According to r2SCAN+rVV10, the etch step (*N)2(*NH)Si(NH2) + H2O(g) → (*N)(*NH)Si(NH2)(OH) + *NH (H2O breaking the Si-N back bond (to *N)) on a-Si3N4 with 4.3 NH2/nm² and 4.3 NH/nm² (Si site with initial Si-N bond lengths of 1.71, 1.71, 1.81 and 1.85 Å, cleavage of the 1.85 Å bond, 1.16 nm² surface cell) (remark: one patch of a glass that a learned potential made; one site of one small amorphous model; the surface is metastable, as it has a lower form) has a Hirshfeld atomic charge q(Si) of the reacting atom at the TS of 0.52 e, a Hirshfeld atomic charge q(O) of the reacting atom at the TS of -0.18 e and a Hirshfeld atomic charge q(H) of the reacting atom at the TS of 0.14 e.